{"formula": "A15 Mo3Al", "sg": "No. 223", "xc": "r2SCAN meta-GGA", "enthalpy of formation [eV atom⁻¹]": -0.3}